Calculated properties

| Formula | Symmetry | System | Functional | Remark | Isotropic ⁹⁵Mo hyperfine coupling a [MHz] | Axial ⁹⁵Mo hyperfine coupling b (A∥ = a + 2b) [MHz] |
|---|---|---|---|---|---|---|
| cubic diamond (carbon) | - | point defect Mo_C, charge +1, spin 1/2, about C2v symmetry, nucleus: Mo with 12 C at 1.85 to 2.57 Å, part of the defect and with the most spin | DD-PBE0 on HSE06 geometries | transition-metal guests' couplings missed their lab check; the orbital term is left out, and may be large | 56.6 | 28.8 |
| baddeleyite (zirconium oxide) | - | point defect Mo_Zr, charge +1, spin 1/2, about C1 symmetry, nucleus: Mo with 7 O at 1.88 to 2.31 Å, part of the defect and with the most spin | PBEsol on HSE06 geometries | transition-metal guests' couplings missed their lab check; the orbital term is left out, and may be large | 57.1 | -32.4 |
| wurtzite AlN | P63mc | Mo on Al's site, charge +1, spin 1, about C3v symmetry, nucleus: Mo with 4 N at 1.96 to 2.06 Å, part of the defect and with the most spin | DD-PBE0 on HSE06 geometries | transition-metal guests' couplings missed their lab check; the orbital term is left out, and may be large | 76.1 | -8.93 |